Simulation summary

Calculations on SrZnBr$_4$ [No. 88] with Boltzmann equation in r²SCAN yield a share of the lattice thermal conductivity that is tunnelling between modes in r2SCAN at 300 K of 22.3 %, a ratio of the best direction's lattice thermal conductivity to the worst's at 300 K by the Boltzmann equation in r2SCAN of 1.53, a lattice thermal conductivity in its worst direction at 300 K by the Boltzmann equation in r2SCAN of 0.60 W/(m K), a mean width of the phonons, as a share of their frequency, in r2SCAN at 300 K of 3.9 % and a mean lattice thermal conductivity at 300 K by the Boltzmann equation in r2SCAN of 0.81 W/(m K).

Calculations on Zn$_2$Sc$_2$O$_5$ [No. 160] with Boltzmann equation in r²SCAN yield a share of the lattice thermal conductivity that is tunnelling between modes in r2SCAN at 300 K of 3.40 %, a ratio of the best direction's lattice thermal conductivity to the worst's at 300 K by the Boltzmann equation in r2SCAN of 1.46, a lattice thermal conductivity in its worst direction at 300 K by the Boltzmann equation in r2SCAN of 8.14 W/(m K), a mean width of the phonons, as a share of their frequency, in r2SCAN at 300 K of 2.6 % and a mean lattice thermal conductivity at 300 K by the Boltzmann equation in r2SCAN of 10.66 W/(m K).